Compound, Symmetry, Theory, Result
rhombohedral Sn3BaI8, R-3m, r2SCAN+rVV10, V_zz(Ba) 2.17 ×10²¹ V/m²; EFG asymmetry (Ba) 0.00; modulus of the barium nuclear quadrupole coupling e²Qq/h 12.4 MHz; highest Ba NQR frequency 6.20 MHz; V_zz(Sn) 1.88 ×10²¹ V/m²; EFG asymmetry (Sn) 0.38
monoclinic AlAgGe2O6, C2/c, r2SCAN, V_zz(Ge) -4.66 ×10²¹ V/m²; EFG asymmetry (Ge) 0.11; modulus of the germanium nuclear quadrupole coupling e²Qq/h 22.1 MHz; highest Ge NQR frequency 3.68 MHz
MgPtTeO6, P-31c, r2SCAN, V_zz(O) -14.8 ×10²¹ V/m²; EFG asymmetry (O) 0.40; modulus of the oxygen nuclear quadrupole coupling e²Qq/h 9.15 MHz; highest O NQR frequency 2.66 MHz
triclinic Ca2FeB2O6, P-1, r2SCAN+U, V_zz(Ca) 1.21 ×10²¹ V/m²; EFG asymmetry (Ca) 0.18; modulus of the calcium nuclear quadrupole coupling e²Qq/h 1.19 MHz; highest Ca NQR frequency 0.255 MHz; V_zz(Fe) 16.1 ×10²¹ V/m²; EFG asymmetry (Fe) 0.09
orthorhombic ZrGeTe3, Pnma, r2SCAN+rVV10, V_zz(Zr) -3.48 ×10²¹ V/m²; EFG asymmetry (Zr) 0.41; modulus of the zirconium nuclear quadrupole coupling e²Qq/h 14.8 MHz; highest Zr NQR frequency 4.31 MHz; V_zz(Ge) -2.51 ×10²¹ V/m²; EFG asymmetry (Ge) 0.75
orthorhombic Ag3PO4, Pmn2_1, r2SCAN, V_zz(P) -0.48 ×10²¹ V/m²; EFG asymmetry (P) 0.88
monoclinic C15H18ClNO, P2_1, r2SCAN+rVV10, V_zz(O) -14.5 ×10²¹ V/m²; EFG asymmetry (O) 0.29; modulus of the oxygen nuclear quadrupole coupling e²Qq/h 9.00 MHz; highest O NQR frequency 2.66 MHz; V_zz(N) -8.54 ×10²¹ V/m²; EFG asymmetry (N) 0.03
orthorhombic C15H6CuN7S, Pmn2_1, r2SCAN+rVV10, V_zz(Cu) 3.65 ×10²¹ V/m²; EFG asymmetry (Cu) 0.60; modulus of the copper nuclear quadrupole coupling e²Qq/h 19.4 MHz; highest Cu NQR frequency 10.3 MHz; V_zz(S) 21.6 ×10²¹ V/m²; EFG asymmetry (S) 0.22
monoclinic MgCuBi2Ba2F14, C2/c, r2SCAN+U, V_zz(Mg) -1.91 ×10²¹ V/m²; EFG asymmetry (Mg) 0.57; modulus of the magnesium nuclear quadrupole coupling e²Qq/h 9.19 MHz; highest Mg NQR frequency 2.61 MHz
monoclinic NbFrBr6, C2/c, r2SCAN+rVV10, V_zz(Fr) -1.12 ×10²¹ V/m²; EFG asymmetry (Fr) 0.53; V_zz(Nb) -0.55 ×10²¹ V/m²; EFG asymmetry (Nb) 0.70; modulus of the niobium nuclear quadrupole coupling e²Qq/h 4.25 MHz; highest Nb NQR frequency 0.679 MHz
orthorhombic MgMn2P2O8, Amm2, r2SCAN+U, V_zz(Mg) -2.96 ×10²¹ V/m²; EFG asymmetry (Mg) 0.44; modulus of the magnesium nuclear quadrupole coupling e²Qq/h 14.3 MHz; highest Mg NQR frequency 4.13 MHz; V_zz(Mn) -3.38 ×10²¹ V/m²; EFG asymmetry (Mn) 0.63
BaAg2Zn, R-3m, r2SCAN, V_zz(Ba) -8.84 ×10²¹ V/m²; EFG asymmetry (Ba) 0.00; modulus of the barium nuclear quadrupole coupling e²Qq/h 50.5 MHz; highest Ba NQR frequency 25.2 MHz; V_zz(Ag) 11.3 ×10²¹ V/m²; EFG asymmetry (Ag) 0.00